Calculated properties

crystal, symmetry, case, method, remark, result
elementary step C2H6* + * → C2H5* + H* on RuAl(100) with Al termination, -, -, rev-vdW-DF2, not checked against measurements, reaction energy with each species adsorbed separately 0.05 eV
interstitial Cu atom in OSG (SiCOH) with two methyl groups per three Si atoms, -, "charge state 0, averaged over the lowest-energy site in each cell", r2SCAN, this method missed its lab check; the glass is a bond-switching model, nearest-neighbour distance from Cu 1.67 angstrom
reaction GeCl4(g) + SiHCl3(g) → GeCl3SiCl3(g) + HCl(g), -, -, PBE0-D3(BJ)//ωB97X-D3(BJ), not checked against measurements, 298 K reaction enthalpy 38.0 kJ mol⁻¹
the reaction AlH2* → AlH* + H* on Cu(111), -, -, r²SCAN+rVV10//rev-vdW-DF2, the same calculation in rev-vdW-DF2 missed its lab check, activation energy from the adsorbed reactant 0.06 eV
an isolated pair of neutral Ti and Ba atoms, -, lowest electronic state found, scalar-relativistic r²SCAN, -, energy separation of the two lowest-lying electronic configurations found at an internuclear distance of 1.2 Å 0.17 eV; energy separation of the two lowest-lying electronic configurations found at an internuclear distance of 1.3 Å 0.33 eV; energy separation of the two lowest-lying electronic configurations found at an internuclear distance of 1.4 Å 0.92 eV; energy separation of the two lowest-lying electronic configurations found at an internuclear distance of 1.5 Å 0.72 eV; energy separation of the two lowest-lying electronic configurations found at an internuclear distance of 1.6 Å 0.56 eV; energy separation of the two lowest-lying electronic configurations found at an internuclear distance of 1.8 Å 0.32 eV
bare TiC(100) versus amorphous SiO2 with 4.1 OH per nm², -, "initial uptake of HfCl4 with no inhibitor, precursor at 10 Pa", transition-state theory on rev-vdW-DF2//r²SCAN+rVV10 (no better than guessing on published processes), "this method missed its lab check on sticking probabilities; first steps on ideal surfaces, not a film's selectivity; one patch of a glass that a learned potential made; the slab has a lower form; this approach missed its lab check on selectivity; uptake on TiC(100) may be too high", "log₁₀(r(TiC(100))/r(SiO2)), T = 150 °C 0.1; log₁₀(r(TiC(100))/r(SiO2)), T = 250 °C 0.4; log₁₀(r(TiC(100))/r(SiO2)), T = 350 °C 1"
amorphous InGaZnO_x (In/Ga/Zn molar ratio 3/1/1), -, hydroxyl's O at interstitial H (charge +1), r²SCAN ΔSCF, "a learned potential made the glass; without the cell's charged background, about 0.2 eV higher per unit of positive charge; some sites include a lasting rearrangement of the glass", "mean O 1s core-level binding-energy shift over 16 sites (relative to the O mean in the defect-free film) 1.61 eV; O 1s core-level shift (CLS) from the mean O 1s BE of the defect-free film, minimum across 16 sites 0.62 eV; ΔBE(O 1s) relative to the O mean in the defect-free film (max of 16 sites) 2.04 eV"
"ZrO2:Ce (Pca2₁, Ce on 6.25% of cation sites)", -, "(001) film, -1% biaxial strain, one Zr30Ce2O64 SQS, lowest-barrier unconstrained switching path found, 32 f.u.", HSE06 on r²SCAN+rVV10 geometries, not checked against measurements, ferroelectric switching energy barrier 30.3 meV per formula unit
solid In2(CH2SiMe3)4(OSiMe3)2 (CH2SiMe3 has SMILES C[Si](C)(C)[CH2-]), -, "molecular crystal, SG P-1, 2 f.u./primitive cell", rev-vdW-DF2, -, mean In–O bond distance 2.207 angstrom; mean In–C bond distance 2.173 angstrom; closest approach of hydrogen atoms in different molecules 2.15 angstrom; closest approach of carbon and hydrogen atoms in different molecules 2.79 angstrom; closest approach of silicon and hydrogen atoms in different molecules 3.36 angstrom
"wurtzite AlN with Mg and Hf substituting for 25% and 25% of all cations, respectively, and confined to every second (0001) plane", -, fully relaxed Al24Mg12Hf12N48 supercell, r²SCAN+rVV10, this method missed its lab check, ion-clamped dielectric constant perpendicular to c 5.12; electronic dielectric constant along [0001] 5.35
"the aqueous conversion of [MnCl(OH)(H2O)4] (octahedral, sextet) to [MnCl(OH)(H2O)2] (tetrahedral, sextet)", -, balanced by liquid water, ωB97M-V/SMD//B3LYP-D4 with no outer waters, not checked against measurements; a structure keeps a stray imaginary mode, ΔG° at 25 °C -14.2 kJ mol⁻¹
F on O's site in amorphous Ga-Zn oxide (Ga:Zn = 1:5), -, "at an O site originally bonded to Zn at 1.96 Å, Zn at 2.00 Å, Zn at 2.02 Å, Zn at 2.03 Å", HSE06 (relaxed in HSE06), a learned potential made the glass; not checked against measurements; one site in one model, "energy of the oxygen vacancy filling reaction with half a molecule of F2 (defect charge 0 unfilled and +1 filled, Fermi level at the conduction band minimum, negative if favoured) -3.84 eV; energy of the oxygen vacancy filling reaction with half a molecule of F2 (defect charge +2 unfilled and +1 filled, Fermi level at the conduction band minimum, negative if favoured) -5.09 eV"
quartz (SiO2), P3221, "Cu_i-C_O pair, charge 0, spin 1/2, about C1 symmetry, nucleus: Cu with 1 C at 1.82 Å and 1 O at 1.94 Å, part of the defect, 1.82 Å from the atom with the most spin", HSE06, not checked against measurements, ⁶³Cu quadrupole coupling constant CQ 59.8 MHz; asymmetry of the EFG tensor 0.44
cristobalite-like GeSe2, I-42d, "vanadium (V, which isn't a vacancy) on Ge's site", r²SCAN+rVV10 with HSE06 band edges, a further charge may be stable; this method missed its lab check, q_max (stable charge states) 1 e
monolayer of SnTe isostructural with SnS, -, "in a form with no polar shift, on its own relaxed lattice", PBEsol, not checked against measurements; it has no polar well, energy difference ΔE relative to the polar phase 0.00 meV per 4-atom cell
amorphous InGaZnO4 (cooled at 270 K/ps), -, "O atom (bonded to 1 In and 3 Zn at 1.93 to 2.09 Å), defect-free, quenched sample 7", r2SCAN, such values missed their lab check; a learned potential made the glass, ¹⁷O quadrupole coupling constant (C_Q) 2.77 MHz; asymmetry ηQ of the quadrupole coupling tensor 0.74